cubic lanthanum oxide, Nb(La) center, on the 24d site with 6 O neighbours at a mean 2.45 Å; G0W0@r2SCAN + r2SCAN relaxation energies (remark: less sure for a partly filled d or f shell; r2SCAN misplaces the host's 4f levels; the host's gap may be too narrow; a doubtful quasiparticle; not converged with the cell's size; not checked against measurements); E(0/−) - E_VBM: 4.96 eV